First-principles data

[BEEF-vdW] HfCoPdIn (P-43m) (remark: doubtful: it includes the strain energy of another functional's geometry): formation energy per atom = -0.4 eV per atom
[MACE-MPA-0 (machine-learned potential)] SrZrTeO6 (P312): formation energy per atom = -2.5 eV per atom
[r2SCAN] Co3PtNi2 (P3m1) (remark: doubtful: it includes the strain energy of another functional's geometry): formation energy per atom = 0.0 eV per atom
[PBEsol] La2Ir4GaSn3 (P-4m2): formation energy per atom = -0.6 eV per atom
[r2SCAN] La3Au2 (R-3c): formation energy per atom = -0.6 eV per atom
[mBEEF] YScZn6 (P4/mmm) (remark: doubtful: it includes the strain energy of another functional's geometry): formation energy per atom = -0.2 eV per atom
[LAK] Fe4SnC2Se (P-6m2) (remark: doubtful: it includes the strain energy of another functional's geometry): formation energy per atom = 0.6 eV per atom
[r2SCAN] MoFeIr2 (P4/mmm): formation energy per atom = -0.1 eV per atom
[HSE06] InGa3Al2As2Sb4 (P1), P1 ordered phase, 36% dissimilar pairs: formation energy per atom = -0.3 eV per atom
[LDA] W2RuPt9 (P4/mmm): formation energy per atom = -0.1 eV per atom
[TM] Sc6Ru3Au2 (Immm) (remark: doubtful: it includes the strain energy of another functional's geometry): formation energy per atom = -0.5 eV per atom
[r2SCAN] AlBNP (P3m1) (remark: doubtful: it includes the strain energy of another functional's geometry): formation energy per atom = -0.4 eV per atom
[SevenNet-l3i5 (machine-learned potential)] K2PdHg2Cl8 (C2/m): formation energy per atom = -1.1 eV per atom
[rVV10] S7O6F30 (R-3): formation energy per atom = -1.5 eV per atom
[r²SCAN+rVV10] CaIrAu (Imma): formation energy per atom = -0.5 eV per atom
[SevenNet-0 (machine-learned potential)] thallous arsenate (Tl3AsO4) (P-43n): formation energy per atom = -1.0 eV per atom
[PBEsol] Ru2Co2Ag (I4mm): formation energy per atom = 0.3 eV per atom
[rVV10] C16H4Br4N4 (P-1): formation energy per atom = 0.1 eV per atom
[LDA] Hf3Pt2CoAl3 (P-62m) (remark: doubtful: it includes the strain energy of another functional's geometry): formation energy per atom = -0.9 eV per atom
[MACE-MPA-0 (machine-learned potential)] LuAgSi (P-62m): formation energy per atom = -0.6 eV per atom
[MACE-MPA-0 (machine-learned potential)] CaCdZnSi2 (I-4m2): formation energy per atom = -0.2 eV per atom
[r²SCAN+D3(BJ)-ATM] RbLiAg2Se2 (C2/m): formation energy per atom = -0.7 eV per atom
[HSE06+D3(BJ)] C10H12Cl2CuN4O2 (P-1) (remark: doubtful: it includes the strain energy of another functional's geometry): formation energy per atom = -0.2 eV per atom
[SevenNet-0 (machine-learned potential)] V4Ru4Zn3Cu (I4mm): formation energy per atom = -0.2 eV per atom